Compound; Space group; System; Functional; Energy relative to the unstrained cell [meV/atom]; Mean in-plane stress, positive in tension [GPa]
W3MoS8; Pmm2, No. 25; -3.6% (010) biaxial strain, out-of-plane dimension fixed; CHGNet 0.3.0+D3(BJ) (machine-learned potential); 37.29; -9.424
SnSi2O6; C222, No. 21; biaxial ε∥ = -0.8%, (001) plane; GGA-PBEsol; 0.678; -0.707
WMo; R3, No. 146; biaxial ε∥ = -1.2%, (10-10) plane; EAM (force field); 6.643; -5.365
PdAgCu2; P4/mmm, No. 123; biaxial ε∥ = -0.75%, (001) plane; EAM (force field); 0.231; -0.371